At the revTPSS level, ZrSnS₄ [#65] (keeping the ZrSnSe₄ lattice) shows a theoretical bandgap energy of 0.00 eV.

At the DFT (PBEsol) level, HgSiN₂ [#156] (+2.4% biaxial (112̄0) strain at constant perpendicular cell length) (remark: doubtful) shows a N(E) within ~0.2 eV of E_F of 0.128 states/eV per atom.

At the DFT (PBEsol) level, Ba₂Mn₂As₂O [#194] (remark: not the ground state) shows a transverse elastic wave velocity in the polycrystal of 2.369 km s⁻¹ and a Debye temperature (elastic) of 275.4 K.

At the r2SCAN meta-GGA level, CeCuSn [#186] (keeping the CeAgSn lattice) shows a N(E) within ~0.2 eV of E_F of 1.832 states/eV per atom, a DOS spin polarization near E_F of 95.34 % and a largest local magnetic moment (spin contribution) of 0.925 μ_B.